{"compound": "tetragonal Bi2 Ni1 Sr1", "space_group": "#129", "method": "r²SCAN+rVV10", "absorption of a small sphere in water (400 to 700 nm) [μm²/μm³]": 29, "absorption of a small sphere in water (700 to 1350 nm) [μm²/μm³]": 5.9}